DFT results

The reaction Ca-O + H2 → Ca-H + H-O of one molecule with one Ca-O bond in amorphous-phase CaMgSi₂O₆ (at one 2.33 Å bond picked as typical, with the attacked Ca bonded to 8 O, and the leaving O to 1 Si, 1 Mg and 2 Ca at angles of 84°, 91° and 140° to the bond, at the transition state) was studied in r2SCAN+rVV10 (remark: a learned potential made the glass; other bonds change too), where its r(Ca_attacked–O_leaving) equals 3.24 Å, its separation between the Ca under attack and the incoming molecule's attacking H equals 2.11 Å, its d(H_attacking–H_transferred) equals 1.00 Å and its d(O_leaving–H_transferred) equals 1.15 Å.